LDA gives ScTe in P4/nmm a repulsion by spin fluctuations μₛ of 0.18. LDA predicts that Bi2TlBa2 in Immm has a repulsion by spin fluctuations μₛ of 1.29. LDA gives Zr7N6H2 in R-3m a repulsion by spin fluctuations μₛ of 0.05.